Q: What does PBE give for CdZnNbVO7 (P1, #1) (-2% biaxial strain in the (001) plane)?
A: The hole mass (harmonic mean over directions) is 2.511 m_e, the energy relative to the unstrained cell is 5.310 meV/atom and the mean in-plane stress, positive in tension is -2.933 GPa.

Task: estimate the PBE result for TiO2-II (Pbcn, #60) (-3% uniaxial strain along [010], other dimensions held).
Answer: hole mass (harmonic mean over directions) 2.125 m_e, energy relative to the unstrained cell 9.404 meV/atom and uniaxial stress, positive in tension -9.345 GPa
Experiment gives unstrained TiO2 (anatase, I41/amd) a hole mass of 0.8 m_e.

Task: estimate the PBEsol result for Pb2P2O7 (P21/c, #14) (+4.5% biaxial strain in the (001) plane, other dimensions held).
Answer: hole mass (harmonic mean over directions) 1.253 m_e, energy relative to the unstrained cell 10.28 meV/atom and mean in-plane stress, positive in tension 2.331 GPa

Q: What does PBEsol give for Zn3InScO6 (R3m, #160) (+1% uniaxial strain along [11-20])?
A: The hole mass (harmonic mean over directions) is 1.116 m_e, the energy relative to the unstrained cell is 0.466 meV/atom and the uniaxial stress, positive in tension is 1.281 GPa.

Q: What does PBEsol give for Al2BiSe4 (P4/nnc) (on the lattice of Ga2BiSe4)?
A: The hole mass (harmonic mean over directions) is 0.713 m_e.

Task: estimate the PBEsol result for PbGeSeS3 (P1) (remark: doubtful).
Answer: hole mass (harmonic mean over directions) 0.556 m_e

Q: What does PBEsol give for InGaAlN3 (Cmc21, #36) (at 5 GPa) (remark: doubtful)?
A: The hole mass (harmonic mean over directions) is 0.554 m_e.

Q: What does PBE give for ordered Ba0.5Ca0.5HfO3 (P4/mmm, #123) (remark: doubtful)?
A: The hole mass (harmonic mean over directions) is 1.257 m_e.

Task: estimate the r2SCAN result for Pb3Zr2TiO9 (Amm2, #38) (-4.5% biaxial strain in the (100) plane).
Answer: hole mass (harmonic mean over directions) 0.631 m_e, energy relative to the unstrained cell 46.93 meV/atom and mean in-plane stress, positive in tension -13.42 GPa

Task: estimate the mBJ result for ordered Hf0.5Ti0.5Si0.5Ge0.5O4 (I-4m2, #119) (on the lattice of HfZrSiGeO8).
Answer: hole mass (harmonic mean over directions) 3.229 m_e

Task: estimate the PBEsol result for a 2D form of Ga6TeSe2S3 (+1.6% uniaxial strain along a shortest lattice vector).
Answer: hole mass (harmonic mean over directions) 0.259 m_e, energy relative to the unstrained cell 1.478 meV/atom and uniaxial stress, positive in tension 1.066 N/m

Q: What does PBEsol+U give for Na3Co3GeO8 (P2/m, #10)?
A: The hole mass (harmonic mean over directions) is 3.129 m_e.